## alpha-cristobalite SiO2 in P41212, neutral O vacancy, 24-atom cell, O-rich
PBE results
defect formation energy: 5.1 eV

## Au (gold), neutral C interstitial defect (C_i), 27-atom cell, from the pure elements
PBE results
remark: doubtful
defect formation energy: 4.1 eV

## AgInI4 in P2/m, neutral I vacancy defect (Vac_I) (next to 1 Ag and 2 In), 24-atom cell, from the pure elements
vdW-DF-cx results
remark: doubtful: it includes the strain energy of another functional's geometry
defect formation energy: 2.4 eV

## rhombohedral silver bismuth selenide, neutral Bi vacancy defect (Vac_Bi), 28-atom cell, from the pure elements
PET-OMAD-S (machine-learned potential) results
defect formation energy: 1.6 eV

## PbS (lead sulfide) in P63mc, neutral S vacancy defect (Vac_S), 36-atom cell, Pb-rich
SCAN results
remark: doubtful: it includes the strain energy of another functional's geometry
defect formation energy: 1.0 eV

## TiVSi4 in P2/c, neutral vanadium vacancy defect (Va_V), 24-atom cell, from the pure elements
r2SCAN results
remark: doubtful: it includes the strain energy of another functional's geometry
defect formation energy: 3.3 eV

## Bi2O2Te (bismuth oxytelluride) in I4/mmm, neutral Te-on-Bi antisite defect (Te_Bi), 25-atom cell, from the pure elements
PBE results
defect formation energy: 1.8 eV

## CaCdF4 in R-3m, neutral Cd-on-Ca antisite, 24-atom cell, from the pure elements
PBE+D3(BJ) results
remark: doubtful: it includes the strain energy of another functional's geometry
defect formation energy: 5.4 eV

## ordered Mg0.75Zn0.25O in P-6m2, neutral Mg vacancy defect (Vac_Mg) (site 1 of 2), 32-atom cell, from the pure elements
MACE-MPA-0 (machine-learned potential) results
defect formation energy: 6.5 eV

## Si4GeSn3 in P2, neutral Si vacancy (site 2 of 3), 32-atom cell, from the pure elements
PBEsol results
remark: doubtful: it includes the strain energy of another functional's geometry
defect formation energy: 1.5 eV

## CuPt-type GaAs0.5Sb0.5, neutral As-on-Ga antisite defect (As_Ga) (next to 1 As and 3 Sb), 28-atom cell, from the pure elements
PET-OMAD-S (machine-learned potential) results
defect formation energy: 1.3 eV

## Ge7Si5 in P1, neutral Si vacancy (next to 4 Ge), 36-atom cell, Ge-rich
LDA results
remark: doubtful: it includes the strain energy of another functional's geometry
defect formation energy: 2.9 eV